DFT results

| Formula | Space group | Case | Theory | Remark | Result |
|---|---|---|---|---|---|
| monoclinic GaAl2P3 | Cc | -2% [100] uniaxial strain | DFT (LDA) | - | E_strain 3.331 meV atom⁻¹; uniaxial stress (+ tensile, − compressive) -2.595 GPa |
| FrRb2NbTe4 | I-42m | - | DSH | - | theoretical band-gap energy 2.56 eV |
| orthorhombic ordered ZnGa0.5Al0.5 | Pmma | - | HISS | - | mean density of states in a window of roughly ±0.2 eV centred on EF 0.257 states/eV per atom |
| Ba2SnSb2 | Immm | - | MACE-MPA-0 (machine-learned potential) | - | lowest ω_opt(Γ) (< 0 if imaginary) 45.40 cm-1 |
| monoclinic YScNb3C4 | Cm | +1.2% isotropic strain within the (001) plane | hybrid DFT (HSE06) | - | theoretical band-gap energy 0.00 eV |
| orthorhombic Cs4Au2PBi | Amm2 | - | TPSS | - | volume per atom 40.6 Å^3/atom |
| rhombohedral Y2Hf2Ir3 | R-3m | - | SevenNet-0 (machine-learned potential) | doubtful: it relaxed to a cell whose proportions differ from the given one's by over 8% | volume per atom 22.1 Å^3/atom |
| tetragonal CaPdRuGe2 | I-4m2 | - | DFT (PBEsol) | - | mean density of states in a window of roughly ±0.2 eV centred on EF 0.353 states/eV per atom |
| monoclinic Hg3HfSe2Br6 | P2_1/c | strained +3.38% in shear between [100] and [010] | hybrid DFT (HSE06) | - | theoretical band-gap energy 3.07 eV |
| hexagonal CdLi5 | P-62m | - | DFT (r2SCAN) | - | volume per atom 18.6 Å^3/atom |
| orthorhombic HfNb6C2N5 | Imm2 | - | hybrid DFT (HSE06) | - | E_form -1.05 eV per atom |
| monoclinic Hg6S2SeTe3 | C2/m | lattice parameters set to Pb6S2SeTe3 values | hybrid DFT (HSE06) | - | theoretical band-gap energy 0.00 eV |
| monoclinic AgSnBi2Te4 | P2/m | - | r2SCAN-L | - | mean density of states in a window of roughly ±0.2 eV centred on EF 0.635 states/eV per atom |
| Fe7Ni3 | C2/m | - | MACE-MPA-0 (machine-learned potential) | - | bulk modulus 144 GPa |
| hexagonal copper cyanide (CuCN) | P6mm | - | SCAN+rVV10 | - | electron band mass 0.30 m_0 |
| hexagonal LuAgSi | P-62m | - | DFT (r2SCAN) | - | volume per atom 18.9 Å^3/atom |